Calculations on the etch step (*CH2)2(*O)SiF + HF(g) + NH3(g) → (*CH2)(*O)SiF2 + *CH3 + NH3(g) (HF breaking the Si-C back bond, with NH3 as the proton's relay; CH2 in place of two of the site's O neighbours) on silanol-terminated alpha-cristobalite SiO₂ (101) surface, 4.9 OH nm⁻², all single silanols (1.63 nm² cell) with HSE06-D3(BJ)//r²SCAN+rVV10 (remark: r2SCAN+rVV10 missed its lab check on barriers; a higher saddle may lie on the way; the saddle covers only a later part of the step) yield a barrier height measured from the adsorbed state of 2.08 eV and a transition-state energy relative to the separated reactants of 0.57 eV.
Calculations on the reaction GeH3CH3(g) → GeH2CH3* + H* (dissociative adsorption) at the two atoms of one dimer (bare Ge and bare Ge) on otherwise H-covered Ge(001)-2×1 (2.56 nm² cell) with HSE06-D3(BJ)//r²SCAN+rVV10 with a ωB97M-V cluster correction (remark: r2SCAN+rVV10 missed its lab check on barriers) yield a ΔE‡ (from the adsorbed state) of 0.81 eV, a transition-state energy relative to the separated reactants of 0.20 eV, a backward reaction barrier of 2.20 eV and an overall barrier height, largest energy difference between any state and a later, higher one of 0.81 eV.